DFT results

Tl3SbSe3 (P213) | hybrid DFT (HSE06) | calculated band gap: 1.50 eV
LiTe₂Ti (P-3m1, trigonal) | r²SCAN+rVV10 (remark: the magnetic order is undecided) | net moment: 0.25 μB/atom
ClCrSe (Pmma, orthorhombic), element: Cr | r²SCAN+U+V (U and V by linear response) | largest moment of an atom by r2SCAN+U+V: 3.09 μB
ClRb (Pm-3m, cubic) | r²SCAN+rVV10 | energy of formation: -2.28 eV/atom; vs experiment: ClRb (Fm-3m): formation enthalpy -433 kJ/mol (298 K)
CuLiO (I4/mmm, tetragonal) | an independent-particle absorption spectrum (r²SCAN, shifted to HSE06's gap) (remark: by direct transitions alone, 0.67 eV above the indirect gap) | photon energy at which absorption reaches 1 per μm: 3.01 eV
LiP₃Si₂ (Imm2, orthorhombic) | HSE06+D3 | calculated band gap: 0.71 eV
K2SO4 (Fddd) | hybrid DFT (HSE06) | calculated band gap: 6.81 eV
Ra₂Se₄Zr (I4/mmm, tetragonal) | r²SCAN+rVV10 | volume: 32.4 Å³/atom
CaNaP (P4/nmm, tetragonal) | hybrid DFT (HSE06) | calculated band gap: 2.12 eV
K2NaCoF6 (Immm) | r²SCAN+U | density: 3.25 g/cm³
Ge₂Lu₃NiZn₃ (P-62m, hexagonal) | DFT (r2SCAN) | energy of formation: -0.68 eV/atom
BiCl₆CuK₂ (R3, rhombohedral) | r²SCAN+rVV10 | net moment: 0.00 μB/atom